Compound; Symmetry; Case; Method; Remark; A_iso(⁶⁹Ga) [MHz]; Ga-69 dipolar hyperfine constant A_dip (A∥ = A_iso + 2A_dip) [MHz]
wurtzite GaN; P63mc; complex formed by a magnesium atom occupying a gallium lattice site and the fluorine interstitial, charge -1, spin 1/2, about Cs symmetry, nucleus: Ga with 4 N at 1.95 to 1.96 Å, 1.95 Å from the atom with the most spin, mean of 2 alike; HSE06; the isotropic part lacks core polarization; -75.7; -1.89